Calculated properties

## ordered Ta0.25Nb0.75P2 (space group #1), biaxial ε_∥ = +1.2%, (001) plane
r²SCAN results
cell length a: 4.783 Å
unit-cell edge length b: 6.664 Å
length of lattice vector c: 6.787 Å
density: 6.015 g/cm3
average nearest-neighbor distance ⟨d_NN⟩: 2.467 Å
d_min(Nb–first shell): 2.580 Å

## cerium nickel silicide CeNiSi (space group #194)
r²SCAN results
cell length a: 4.082 Å
length of lattice vector c: 7.725 Å
density: 6.760 g/cm3
average nearest-neighbor distance ⟨d_NN⟩: 2.587 Å

## Cd2Pb4Se3Te3 (space group #8), under 3 GPa pressure
HSE results
cell length a: 14.21 Å
unit-cell edge length b: 4.316 Å
length of lattice vector c: 12.14 Å
density: 8.242 g/cm3
average nearest-neighbor distance ⟨d_NN⟩: 2.951 Å
d_min(Cd–first shell): 2.814 Å

## ruthenium selenide RuSe4 (space group #12)
r²SCAN results
cell length a: 11.83 Å
unit-cell edge length b: 3.799 Å
length of lattice vector c: 4.945 Å
density: 6.386 g/cm3
average nearest-neighbor distance ⟨d_NN⟩: 2.430 Å
lattice parameter β (conventional cell): 102.7 °